Simulation summary

1. cubic KLiO [F-43m, no. 216]: LDA (remark: doubtful) hole conductivity effective mass (directional harmonic mean) 4.118 m_e
2. monoclinic silver tantalate [C2/m, no. 12], +0.8% biaxial strain in the (010) plane: HSE06 theoretical lowest direct bandgap 3.252 eV
3. NaMgSbO4 [I-4], at 20 GPa: SCAN+rVV10 volume per atom 11 A^3/atom
4. trigonal SrInO6I [P312, no. 149]: LDA hole conductivity effective mass (directional harmonic mean) 4.508 m_e
5. InSeO3F [P21/m]: HSE06+BSE binding energy of the first direct exciton 0.723 eV, lowest bright exciton energy 4.358 eV, n_BSE(589 nm) 1.904
6. orthorhombic KLiCu2Br4 [I222, no. 23], +1% uniaxial strain along [010]: PBEsol volume per atom 27 A^3/atom
7. Mo4Rh3Pt [Cmm2]: r2SCAN+SOC N(E) within ~0.2 eV of EF 0.607 states/eV per atom
8. ZrSiO4 [F-43m], on the lattice of TiSiO4: HSE06 theoretical energy band gap 6.5 eV; vs experiment: unstrained ZrSiO4 (body-centred tetragonal, I41/amd): band gap = 6.5 eV (approximate experimental value)